Calculated properties

rev-vdW-DF2 predicts that Cu ad-cluster of 6 atoms on Si(111) with full H termination, one H to each top Si atom (lowest-energy structure found, unreacted with the surface) (remark: the same calculation in r2SCAN+rVV10 missed its lab check; a larger cell may hold a lower, longer shape; rests on an intact structure that is metastable against reacting with the surface) has an energy per atom relative to the bulk metal of 1.24 eV, a binding energy per atom against free atoms (positive if bound) of 2.36 eV, an energy to split into adsorbed clusters of 4 and 2 atoms of 1.77 eV and an energy to split into adsorbed clusters of 3 and 3 atoms of 2.38 eV.